| formula | method | remark | barrier along the proposed path, relative to the adsorbed reactant [eV] |
|---|---|---|---|
| the reaction SiH2I* → SiH2* + I* on Si/Ti-terminated C54-TiSi2(131) (axes a < b < c) | RPBE//rev-vdW-DF2 | no saddle was found on the path | 0.00 |